Relaxed structures from a DFT study of atomic N adsorbed on amorphous Ta2O5 with 4.7 OH per nm²

They can include metastable forms and reference structures, such as a clean host or a free molecule. Learned potentials proposed many of the starting structures, and made any amorphous part.

A slab (H12NO66Ta24, net moment 1 μB), relaxed in r2SCAN+rVV10 with the first 49 atoms held:
103
Lattice="11.1278 0 0 -0.443 11.4116 0 0 0 29" pbc="T T F"
H 3.724 9.519 5
H 2.882 7.387 5.176
O 2.842 9.295 5.318
O 2.924 6.495 5.567
H 0.595 9.244 5.573
H 1.855 0.684 6.546
O 0.745 9.534 6.479
H 6.773 5.905 6.679
O 9.882 7.999 6.74
O 7.698 6.181 6.752
O 4.599 10.291 6.785
O 2.536 0.328 7.125
O 4.84 5.154 7.054
Ta 2.679 9.712 7.248
Ta 3.183 6.081 7.387
O 7.596 0.341 7.471
O 9.711 10.951 7.577
H 5.228 4.593 7.747
O 1.61 5.16 7.701
O 10.525 2.332 7.774
O 10.202 5.142 7.752
Ta 9.133 6.652 7.841
O 3.209 7.957 7.753
Ta 5.841 0.005 8.033
O 1.934 2.64 7.963
Ta 10.502 9.309 8.037
O 4.866 1.625 8.154
Ta 9.224 1.087 8.33
Ta 0.371 3.85 8.551
O 7.918 2.576 8.663
O 1.227 9.525 8.707
Ta 3.028 1.444 8.814
O 8.508 8.423 8.819
O 3.427 10.754 8.916
O -0.254 7.551 9.128
O 3.652 5.793 9.381
O 8.093 5.995 9.474
O 5.946 4.169 9.618
O 5.814 10.594 9.649
Ta 7.89 4.029 9.814
O 9.86 3.814 9.904
O 9.649 0.663 10.041
O 5.704 8.032 9.97
O 10.435 9.963 10.014
O 1.763 1.004 10.234
O 3.557 2.826 10.165
O 1.224 3.877 10.188
Ta 7.494 7.897 10.373
O 2.809 8.551 10.393
Ta 4.344 4.608 10.531
Ta 0.807 8.435 10.559
Ta 4.379 9.512 10.618
Ta 0.213 0.002 11.228
O 7.692 9.448 11.401
O 1.211 6.766 11.451
O 3.761 11.195 11.521
O -0.05 2.039 11.562
O 8.001 3.51 11.579
Ta 1.936 2.693 11.705
O 0.998 9.99 11.717
O 10.212 8.125 11.79
O 2.956 4.559 11.943
O 5.356 5.547 11.87
Ta 10.044 3.647 11.983
O 9.921 5.459 12.042
O 7.679 6.845 12.019
O 4.822 8.989 12.35
O 3.552 2.268 12.683
O 9.68 11.105 12.681
O 1.606 0.862 12.769
O 0.808 3.925 12.838
Ta 1.867 5.798 12.987
Ta 3.454 0.367 13.084
Ta 9.52 7.109 13.133
Ta 8.099 10.235 13.113
O 3.085 7.176 13.213
O 6.61 11.383 13.224
Ta 6.445 5.965 13.338
O 9.376 3.213 13.758
O 8.363 8.581 13.933
N 0.125 6.544 13.961
O 2.888 10.07 14.036
O 6.266 4.287 14.23
O 8.277 5.728 14.205
Ta 4.004 8.56 14.174
O 5.609 7.216 14.319
O 4.77 0.798 14.493
O -0.289 7.581 14.663
O 2.457 5.248 14.795
Ta 8.002 3.797 14.88
Ta 6.492 0.394 15.082
O 5.466 9.691 15.095
O 7.986 10.903 15.129
O 7.305 2.09 15.302
H 2.054 4.509 15.259
H 6.198 9.104 15.329
H 3.008 6.882 15.785
O 3.306 7.81 15.768
H 8.411 10.465 15.87
O 8.587 4.277 16.607
H 8.845 5.152 16.906
O 6.287 0.131 16.962
H 5.457 10.786 17.406

A slab (H12NO66Ta24, net moment 1 μB), relaxed in r2SCAN+rVV10 with the first 49 atoms held:
103
Lattice="11.1278 0 0 -0.443 11.4116 0 0 0 29" pbc="T T F"
H 3.724 9.519 5
H 2.882 7.387 5.176
O 2.842 9.295 5.318
O 2.924 6.495 5.567
H 0.595 9.244 5.573
H 1.855 0.684 6.546
O 0.745 9.534 6.479
H 6.773 5.905 6.679
O 9.882 7.999 6.74
O 7.698 6.181 6.752
O 4.599 10.291 6.785
O 2.536 0.328 7.125
O 4.84 5.154 7.054
Ta 2.679 9.712 7.248
Ta 3.183 6.081 7.387
O 7.596 0.341 7.471
O 9.711 10.951 7.577
H 5.228 4.593 7.747
O 1.61 5.16 7.701
O 10.525 2.332 7.774
O 10.202 5.142 7.752
Ta 9.133 6.652 7.841
O 3.209 7.957 7.753
Ta 5.841 0.005 8.033
O 1.934 2.64 7.963
Ta 10.502 9.309 8.037
O 4.866 1.625 8.154
Ta 9.224 1.087 8.33
Ta 0.371 3.85 8.551
O 7.918 2.576 8.663
O 1.227 9.525 8.707
Ta 3.028 1.444 8.814
O 8.508 8.423 8.819
O 3.427 10.754 8.916
O -0.254 7.551 9.128
O 3.652 5.793 9.381
O 8.093 5.995 9.474
O 5.946 4.169 9.618
O 5.814 10.594 9.649
Ta 7.89 4.029 9.814
O 9.86 3.814 9.904
O 9.649 0.663 10.041
O 5.704 8.032 9.97
O 10.435 9.963 10.014
O 1.763 1.004 10.234
O 3.557 2.826 10.165
O 1.224 3.877 10.188
Ta 7.494 7.897 10.373
O 2.809 8.551 10.393
Ta 4.344 4.608 10.532
Ta 0.806 8.435 10.559
Ta 4.378 9.511 10.618
Ta 0.212 0.003 11.227
O 7.691 9.45 11.397
O 1.212 6.769 11.455
O 3.755 11.193 11.518
O -0.051 2.041 11.559
O 8.001 3.512 11.581
Ta 1.935 2.694 11.704
O 0.995 9.99 11.718
O 10.203 8.121 11.777
O 2.957 4.558 11.944
O 5.352 5.554 11.869
Ta 10.043 3.647 11.986
O 9.923 5.459 12.045
O 7.676 6.847 12.019
O 4.82 8.992 12.353
O 3.548 2.262 12.682
O 9.679 11.107 12.68
O 1.597 0.861 12.769
O 0.809 3.925 12.839
Ta 1.867 5.797 12.989
Ta 3.442 0.361 13.079
Ta 9.523 7.112 13.131
Ta 8.098 10.234 13.108
O 3.089 7.171 13.216
O 6.6 11.374 13.212
Ta 6.437 5.974 13.338
O 9.385 3.211 13.763
O 8.363 8.581 13.929
N 0.126 6.55 13.962
O 2.88 10.066 14.034
O 6.25 4.302 14.236
O 8.275 5.724 14.198
Ta 4 8.559 14.176
O 5.611 7.231 14.322
O 4.756 0.793 14.493
O -0.261 7.624 14.621
O 2.444 5.247 14.8
Ta 7.998 3.814 14.865
Ta 6.483 0.396 15.061
O 5.451 9.702 15.112
O 7.982 10.904 15.122
O 7.291 2.098 15.247
H 2.012 4.531 15.273
H 6.178 9.115 15.359
H 2.993 6.887 15.789
O 3.301 7.812 15.77
H 8.394 10.445 15.857
O 8.531 4.247 16.623
O 6.32 0.173 16.959
H 8.406 3.704 17.406
H 5.496 10.829 17.409

A slab (H12NO66Ta24, net moment 1 μB), relaxed in r2SCAN+rVV10 with the first 49 atoms held:
103
Lattice="11.1278 0 0 -0.443 11.4116 0 0 0 29" pbc="T T F"
H 3.724 9.519 5
H 2.882 7.387 5.176
O 2.842 9.295 5.318
O 2.924 6.495 5.567
H 0.595 9.244 5.573
H 1.855 0.684 6.546
O 0.745 9.534 6.479
H 6.773 5.905 6.679
O 9.882 7.999 6.74
O 7.698 6.181 6.752
O 4.599 10.291 6.785
O 2.536 0.328 7.125
O 4.84 5.154 7.054
Ta 2.679 9.712 7.248
Ta 3.183 6.081 7.387
O 7.596 0.341 7.471
O 9.711 10.951 7.577
H 5.228 4.593 7.747
O 1.61 5.16 7.701
O 10.525 2.332 7.774
O 10.202 5.142 7.752
Ta 9.133 6.652 7.841
O 3.209 7.957 7.753
Ta 5.841 0.005 8.033
O 1.934 2.64 7.963
Ta 10.502 9.309 8.037
O 4.866 1.625 8.154
Ta 9.224 1.087 8.33
Ta 0.371 3.85 8.551
O 7.918 2.576 8.663
O 1.227 9.525 8.707
Ta 3.028 1.444 8.814
O 8.508 8.423 8.819
O 3.427 10.754 8.916
O -0.254 7.551 9.128
O 3.652 5.793 9.381
O 8.093 5.995 9.474
O 5.946 4.169 9.618
O 5.814 10.594 9.649
Ta 7.89 4.029 9.814
O 9.86 3.814 9.904
O 9.649 0.663 10.041
O 5.704 8.032 9.97
O 10.435 9.963 10.014
O 1.763 1.004 10.234
O 3.557 2.826 10.165
O 1.224 3.877 10.188
Ta 7.494 7.897 10.373
O 2.809 8.551 10.393
Ta 4.322 4.603 10.542
Ta 0.823 8.449 10.532
Ta 4.379 9.507 10.618
Ta 0.187 0.023 11.214
O 1.23 6.777 11.417
O 7.723 9.4 11.445
O 11.043 2.063 11.518
O 3.699 11.157 11.493
O 7.991 3.547 11.602
Ta 1.922 2.702 11.71
O 10.222 8.157 11.665
O 1.017 10.035 11.709
O 5.356 5.538 11.881
Ta 10.019 3.607 12.027
O 2.941 4.543 11.969
O 7.728 6.823 12.03
O 9.958 5.459 12.052
O 4.792 8.976 12.35
O 3.487 2.144 12.649
O 9.622 11.15 12.665
O 1.46 0.869 12.783
O 0.782 3.928 12.84
Ta 3.264 0.217 13.027
Ta 1.773 5.82 13.003
Ta 9.754 7.101 13.073
O 3.178 7.032 13.193
Ta 8.158 10.143 13.161
O 6.507 11.058 13.164
Ta 6.45 5.996 13.308
O 9.395 3.173 13.779
O 0.231 6.765 13.915
O 8.72 8.528 13.971
O 2.768 9.909 13.962
Ta 3.978 8.474 14.158
N 8.45 5.729 14.259
O 5.739 7.352 14.255
O 4.565 0.632 14.436
O 6.202 4.462 14.393
O 7.068 1.985 14.584
O 2.263 5.258 14.833
Ta 6.331 0.303 14.896
Ta 7.892 3.662 14.862
O 7.877 10.815 15.108
O 5.244 9.706 15.3
H 1.685 4.703 15.364
O 8.625 5.52 15.55
H 2.939 6.757 15.708
O 3.319 7.661 15.73
H 5.911 9.144 15.712
H 8.351 10.559 15.902
O 8.119 3.231 16.705
O 6.468 0.572 16.816
H 7.716 2.389 16.974
H 6.117 0.024 17.52

A slab (H12NO66Ta24, net moment 1 μB), relaxed in r2SCAN+rVV10 with the first 49 atoms held:
103
Lattice="11.1278 0 0 -0.443 11.4116 0 0 0 29" pbc="T T F"
H 3.724 9.519 5
H 2.882 7.387 5.176
O 2.842 9.295 5.318
O 2.924 6.495 5.567
H 0.595 9.244 5.573
H 1.855 0.684 6.546
O 0.745 9.534 6.479
H 6.773 5.905 6.679
O 9.882 7.999 6.74
O 7.698 6.181 6.752
O 4.599 10.291 6.785
O 2.536 0.328 7.125
O 4.84 5.154 7.054
Ta 2.679 9.712 7.248
Ta 3.183 6.081 7.387
O 7.596 0.341 7.471
O 9.711 10.951 7.577
H 5.228 4.593 7.747
O 1.61 5.16 7.701
O 10.525 2.332 7.774
O 10.202 5.142 7.752
Ta 9.133 6.652 7.841
O 3.209 7.957 7.753
Ta 5.841 0.005 8.033
O 1.934 2.64 7.963
Ta 10.502 9.309 8.037
O 4.866 1.625 8.154
Ta 9.224 1.087 8.33
Ta 0.371 3.85 8.551
O 7.918 2.576 8.663
O 1.227 9.525 8.707
Ta 3.028 1.444 8.814
O 8.508 8.423 8.819
O 3.427 10.754 8.916
O -0.254 7.551 9.128
O 3.652 5.793 9.381
O 8.093 5.995 9.474
O 5.946 4.169 9.618
O 5.814 10.594 9.649
Ta 7.89 4.029 9.814
O 9.86 3.814 9.904
O 9.649 0.663 10.041
O 5.704 8.032 9.97
O 10.435 9.963 10.014
O 1.763 1.004 10.234
O 3.557 2.826 10.165
O 1.224 3.877 10.188
Ta 7.494 7.897 10.373
O 2.809 8.551 10.393
Ta 0.81 8.428 10.543
Ta 4.33 4.613 10.552
Ta 4.376 9.517 10.612
Ta -0.207 11.409 11.217
O 1.217 6.764 11.405
O 7.662 9.402 11.483
O 3.758 11.206 11.502
O -0.048 2.032 11.551
O 8.008 3.507 11.586
Ta 1.949 2.717 11.716
O 10.188 8.102 11.698
O 0.99 9.986 11.724
O 5.372 5.522 11.891
Ta 10.04 3.589 11.978
O 2.925 4.593 11.95
O 9.96 5.429 11.98
O 7.698 6.827 12.002
O 4.829 9.021 12.348
O 3.558 2.273 12.674
O 9.707 11.132 12.714
O 1.605 0.875 12.767
O 0.79 3.926 12.838
Ta 1.765 5.841 13.011
Ta 3.45 0.357 13.072
Ta 9.671 7.01 13.069
Ta 8.2 10.174 13.15
O 3.093 7.145 13.202
Ta 6.482 5.977 13.33
O 6.757 11.374 13.324
O 9.4 3.178 13.755
O 0.162 6.663 13.905
O 8.723 8.498 13.981
O 2.863 10.045 13.982
Ta 3.995 8.538 14.144
O 8.335 5.699 14.157
O 6.28 4.32 14.284
O 5.69 7.297 14.265
O 4.776 0.783 14.456
O 2.338 5.281 14.818
Ta 8.021 3.796 14.871
Ta 6.472 0.382 15.135
O 5.319 9.744 15.205
O 7.365 2.06 15.257
H 1.845 4.632 15.326
N 7.832 10.525 15.268
H 2.987 6.857 15.741
H 8.537 8.887 15.702
H 5.912 9.183 15.722
O 3.342 7.768 15.75
O 8.057 9.601 16.202
O 8.562 4.261 16.618
O 6.259 0.29 17.023
H 8.483 3.708 17.4
H 5.7 10.989 17.651
